DFT results

Crystal & Symmetry & Case & Theory & E$_{surf}$ [J m-2] \\
\hline
K$_{4}$P$_{2}$Zn & R-3m & (0001) surface plane & r²SCAN & 0.2 \\
SrPbBr2F2 & P4mm & (110) surface & r²SCAN & 0.4 \\
B$_{2}$FeInO$_{6}$ & R-3 & (10-14) surface plane & r2SCAN+U & 0.9 \\
La$_{3}$N$_{6}$Ti$_{2}$ & I4/mmm & (112) surface plane & r²SCAN & 1.3 \\
NiO$_{4}$W & Cmmm & (010) surface plane & r²SCAN & 0.4 \\
Hf$_{3}$ScZr$_{2}$ & P-62m & (10-10) surface plane & r²SCAN & 1.8 \\
HgGeSe & P21/m & (102) surface & r2SCAN+rVV10 & 0.4 \\
Y2Ga3Al3(BO3)8 & P1 & (001) surface & r²SCAN & 0.9 \\
CoNdSi$_{2}$ & Cmcm & (131) surface plane, nonmagnetic calculation & r²SCAN & 1.4 \\
In$_{2}$MgS$_{4}$ & P4$_{1}$22 & (110) surface plane & r2SCAN+rVV10 & 0.8 \\
Ge$_{2}$Ir$_{3}$La & P6/mmm & (20-21) surface plane & r2SCAN+rVV10 & 1.7 \\
Ag$_{2}$CuS$_{4}$Sb & I-42m & (101) surface plane & r2SCAN+rVV10 & 0.5 \\